PET-OMat-S (machine-learned potential) gives orthorhombic Al2As3In [Cmc21] a ΔH_mix relative to InAs (P3m1) and AlAs (P3m1) of 1.971 meV/atom.

DFT (LDA) predicts that Al5InAs6 [P31m] (remark: doubtful: it includes the strain energy of another functional's geometry) has a ΔH_mix relative to InAs (P3m1) and AlAs (P3m1) of 1.209 meV/atom.